Task: estimate the r2SCAN result for tetragonal (P42/nmc) ZrO2 with Ca on 3.12% of the cation sites and compensating vacancies on 1.56% of the O sites (clamped to the polar phase's (111) plane at +1% biaxial strain, in its own lowest orientation, one quasi-random Zr31CaO63 cell) (remark: the same calculation in r2SCAN+rVV10 missed its lab check).
Answer: ΔE relative to the polar Pca2_1 film 19.2 meV per formula unit

Task: estimate the r2SCAN+rVV10 result for an unsupported 6-cation-layer ZrO2 (001) slab cleaved from the monoclinic P21/c phase (with 2 HF taken up on each face per 27 Å² cell) (remark: not checked against measurements).
Answer: average bond length d_avg between surface OH and its 2 coordinating cations 2.14 Å and mean Bader charge of surface μ_2-OH -0.66 e

Q: What does ωB97X-D3(BJ) give for the TS of the protolysis MoF6(g) + CH3OH(g) → Mo(CH3O)F5(g) + HF(g) (singlet path)?
A: The r(Mo–F) for the bond being broken is 2.23 Å, the Mayer bond order for the Mo-F bond being cleaved is 0.47, the r(H–O) for the bond being broken is 1.28 Å, the Mayer bond order for the H-O bond being cleaved is 0.35, the interatomic distance R(Mo-O) of the incipient bond is 2.02 Å and the Mo–O Mayer bond order (forming bond) is 0.77.

Q: What does r2SCAN on r2SCAN+rVV10 geometries give for the adsorbed product of the step O-H* + SiMe3(NMe2) → O-SiMe3* + HNMe2 on dehydrated amorphous SiO2 with strained, exposed Si sites and 1.4 free OH/nm² (coverage 0.69 per nm²) (remark: one small patch, and a learned potential made the glass; the surface is metastable, as it has a lower form; the product may have lower forms)?
A: The vacuum-level shift upon adsorption (vs. the adsorbate-free surface) is -0.22 eV.

Task: estimate the HSE06 + Boltzmann transport with a constant relaxation time result for Rh2Al9 (P21/c) (r2SCAN structure, axes a < b < c) (remark: the same calculation in r2SCAN missed its lab check on Hall coefficients for a constant mean free path).
Answer: directional mean of the ordinary Hall coefficient for ω_cτ ≪ 1 at 295 K (R_H < 0 for electrons) 3.15 ×10⁻¹⁰ m³/C

Q: What does r2SCAN give for zinc blende Al0.83Sc0.17N with In on 8.33% of the cation sites (stress-free, one quasi-random Al36Sc8In4N48 cell) (remark: not checked against measurements)?
A: The a is 4.504 Å.

Task: estimate the r2SCAN result for the Ta vacancy at the top of the slip by 1/2[1-11] on (110) in Ta (Im-3m).
Answer: defect relaxation volume away from the fault, in the bulk-like region -7.9 Å3

Task: estimate the rev-vdW-DF2//r2SCAN+rVV10 result for the reaction O-[C3H9Si]* + HfCl4 → O-HfCl3* + [C3H9Si]Cl at a full inhibitor layer of (dimethylamino)trimethylsilane (bound by SiMe3(NMe2) + H* → SiC3H9* + C2H7N; 2.8 per nm²), less one molecule per cell, on Cu2O(100) with 5.6 bridging OH/nm² (model of native copper oxide) (1.43 nm² cell) (remark: not checked against measurements).
Answer: energy of the transition state with respect to the separated reactants 0.80 eV, surface reaction barrier starting from the adsorbed state 2.12 eV, energy of the adsorbed products relative to the separated reactants -0.06 eV and reaction energy including product desorption, relative to the separated reactants 0.07 eV